Calculated properties

Compound & Method & Remark & log₁₀[k∞(100 °C)/(cm³ molec⁻¹ s⁻¹)] & log₁₀[k∞(200 °C)/(cm³ molec⁻¹ s⁻¹)] & log₁₀[k∞(300 °C)/(cm³ molec⁻¹ s⁻¹)] & log₁₀[k∞(400 °C)/(cm³ molec⁻¹ s⁻¹)] \\
\hline
gas-phase conversion of WBr3Cl2 to WBr2Cl3 via protonolysis by HCl with release of HBr & transition-state theory with Eckart tunneling on PW6B95-D3(BJ)//ωB97X-D3(BJ) & the same calculation in ωB97M-V missed its lab check on rates; strong spin-orbit coupling is left out & -15.6 & -15.2 & -14.9 & -14.7 \\